Relaxed structures from a DFT study of Rh (Fm-3m); in shear on (110) along [1-10]

They can include metastable forms, forms that only their symmetry keeps from distorting, and reference structures, such as a clean host or a free molecule. Many lattices were held, and may come from another functional.

The crystal (Rh), relaxed in r2SCAN with its shear strain held at 1.4% and its other strains free:
{"group": "Fmmm", "cell": {"a": 3.774, "b": 3.801, "c": 3.827}, "sites": [["Rh", "4a", 0, 0, 0]]}

The crystal (Rh), relaxed in r2SCAN with its shear strain held at 3.5% and its other strains free:
{"group": "C2/m", "cell": {"a": 3.734, "b": 3.803, "c": 2.687, "beta": 133.97}, "sites": [["Rh", "2a", 0, 0, 0]]}

The crystal (Rh), relaxed in r2SCAN with its shear strain held at 7% and its other strains free:
{"group": "C2/m", "cell": {"a": 3.668, "b": 3.811, "c": 2.685, "beta": 132.9}, "sites": [["Rh", "2a", 0, 0, 0]]}

The crystal (Rh), relaxed in r2SCAN with its shear strain held at 10.5% and its other strains free:
{"group": "C2/m", "cell": {"a": 3.602, "b": 3.825, "c": 2.683, "beta": 131.79}, "sites": [["Rh", "2a", 0, 0, 0]]}

The crystal (Rh), relaxed in r2SCAN with its shear strain held at 14% and its other strains free:
{"group": "C2/m", "cell": {"a": 3.537, "b": 3.845, "c": 2.68, "beta": 130.63}, "sites": [["Rh", "2a", 0, 0, 0]]}

The crystal (Rh), relaxed in r2SCAN with its shear strain held at 17.5% and its other strains free:
{"group": "C2/m", "cell": {"a": 3.472, "b": 3.87, "c": 2.676, "beta": 129.44}, "sites": [["Rh", "2a", 0, 0, 0]]}

The crystal (Rh), relaxed in r2SCAN with its shear strain held at 21% and its other strains free:
{"group": "C2/m", "cell": {"a": 3.406, "b": 3.904, "c": 2.672, "beta": 128.24}, "sites": [["Rh", "2a", 0, 0, 0]]}

The crystal (Rh), relaxed in r2SCAN with its shear strain held at 24.5% and its other strains free:
{"group": "C2/m", "cell": {"a": 3.333, "b": 3.953, "c": 2.668, "beta": 127.07}, "sites": [["Rh", "2a", 0, 0, 0]]}

The crystal (Rh), relaxed in r2SCAN with its shear strain held at 28% and its other strains free:
{"group": "C2/m", "cell": {"a": 3.238, "b": 4.046, "c": 2.657, "beta": 126.02}, "sites": [["Rh", "2a", 0, 0, 0]]}

The crystal (Rh), relaxed in r2SCAN with its shear strain held at 22.47% and its other strains free:
{"group": "C2/m", "cell": {"a": 3.376, "b": 3.923, "c": 2.671, "beta": 127.75}, "sites": [["Rh", "2a", 0, 0, 0]]}

The crystal (Rh), relaxed in PBEsol with its shear strain held at 1.4% and its other strains free:
{"group": "Fmmm", "cell": {"a": 3.754, "b": 3.781, "c": 3.807}, "sites": [["Rh", "4a", 0, 0, 0]]}

The crystal (Rh), relaxed in PBEsol with its shear strain held at 3.5% and its other strains free:
{"group": "C2/m", "cell": {"a": 3.714, "b": 3.783, "c": 2.673, "beta": 133.98}, "sites": [["Rh", "2a", 0, 0, 0]]}

The crystal (Rh), relaxed in PBEsol with its shear strain held at 7% and its other strains free:
{"group": "C2/m", "cell": {"a": 3.649, "b": 3.791, "c": 2.671, "beta": 132.91}, "sites": [["Rh", "2a", 0, 0, 0]]}

The crystal (Rh), relaxed in PBEsol with its shear strain held at 10.5% and its other strains free:
{"group": "C2/m", "cell": {"a": 3.584, "b": 3.805, "c": 2.669, "beta": 131.79}, "sites": [["Rh", "2a", 0, 0, 0]]}

The crystal (Rh), relaxed in PBEsol with its shear strain held at 14% and its other strains free:
{"group": "C2/m", "cell": {"a": 3.519, "b": 3.825, "c": 2.666, "beta": 130.64}, "sites": [["Rh", "2a", 0, 0, 0]]}

The crystal (Rh), relaxed in PBEsol with its shear strain held at 17.5% and its other strains free:
{"group": "C2/m", "cell": {"a": 3.454, "b": 3.85, "c": 2.662, "beta": 129.45}, "sites": [["Rh", "2a", 0, 0, 0]]}

The crystal (Rh), relaxed in PBEsol with its shear strain held at 21% and its other strains free:
{"group": "C2/m", "cell": {"a": 3.389, "b": 3.88, "c": 2.66, "beta": 128.25}, "sites": [["Rh", "2a", 0, 0, 0]]}

The crystal (Rh), relaxed in PBEsol with its shear strain held at 24.5% and its other strains free:
{"group": "C2/m", "cell": {"a": 3.322, "b": 3.921, "c": 2.657, "beta": 127.06}, "sites": [["Rh", "2a", 0, 0, 0]]}

The crystal (Rh), relaxed in PBEsol with its shear strain held at 28% and its other strains free:
{"group": "C2/m", "cell": {"a": 3.23, "b": 4.009, "c": 2.646, "beta": 125.98}, "sites": [["Rh", "2a", 0, 0, 0]]}

The crystal (Rh), relaxed in PBEsol with its shear strain held at 26.25% and its other strains free:
{"group": "C2/m", "cell": {"a": 3.281, "b": 3.955, "c": 2.653, "beta": 126.5}, "sites": [["Rh", "2a", 0, 0, 0]]}

The crystal (Rh), relaxed in PBEsol with its shear strain held at 22.94% and its other strains free:
{"group": "C2/m", "cell": {"a": 3.352, "b": 3.902, "c": 2.658, "beta": 127.59}, "sites": [["Rh", "2a", 0, 0, 0]]}

The crystal (Rh), relaxed in RPBE with its shear strain held at 1.4% and its other strains free:
{"group": "Fmmm", "cell": {"a": 3.826, "b": 3.854, "c": 3.88}, "sites": [["Rh", "4a", 0, 0, 0]]}

The crystal (Rh), relaxed in RPBE with its shear strain held at 3.5% and its other strains free:
{"group": "C2/m", "cell": {"a": 3.786, "b": 3.856, "c": 2.724, "beta": 133.97}, "sites": [["Rh", "2a", 0, 0, 0]]}

The crystal (Rh), relaxed in RPBE with its shear strain held at 7% and its other strains free:
{"group": "C2/m", "cell": {"a": 3.72, "b": 3.865, "c": 2.723, "beta": 132.9}, "sites": [["Rh", "2a", 0, 0, 0]]}

The crystal (Rh), relaxed in RPBE with its shear strain held at 10.5% and its other strains free:
{"group": "C2/m", "cell": {"a": 3.653, "b": 3.879, "c": 2.721, "beta": 131.79}, "sites": [["Rh", "2a", 0, 0, 0]]}

The crystal (Rh), relaxed in RPBE with its shear strain held at 14% and its other strains free:
{"group": "C2/m", "cell": {"a": 3.587, "b": 3.9, "c": 2.718, "beta": 130.63}, "sites": [["Rh", "2a", 0, 0, 0]]}

The crystal (Rh), relaxed in RPBE with its shear strain held at 17.5% and its other strains free:
{"group": "C2/m", "cell": {"a": 3.522, "b": 3.926, "c": 2.714, "beta": 129.44}, "sites": [["Rh", "2a", 0, 0, 0]]}

The crystal (Rh), relaxed in RPBE with its shear strain held at 21% and its other strains free:
{"group": "C2/m", "cell": {"a": 3.456, "b": 3.959, "c": 2.712, "beta": 128.25}, "sites": [["Rh", "2a", 0, 0, 0]]}

The crystal (Rh), relaxed in RPBE with its shear strain held at 24.5% and its other strains free:
{"group": "C2/m", "cell": {"a": 3.385, "b": 4.004, "c": 2.709, "beta": 127.08}, "sites": [["Rh", "2a", 0, 0, 0]]}

The crystal (Rh), relaxed in RPBE with its shear strain held at 28% and its other strains free:
{"group": "C2/m", "cell": {"a": 3.291, "b": 4.096, "c": 2.698, "beta": 126.01}, "sites": [["Rh", "2a", 0, 0, 0]]}

The crystal (Rh), relaxed in RPBE with its shear strain held at 22.54% and its other strains free:
{"group": "C2/m", "cell": {"a": 3.425, "b": 3.978, "c": 2.71, "beta": 127.73}, "sites": [["Rh", "2a", 0, 0, 0]]}
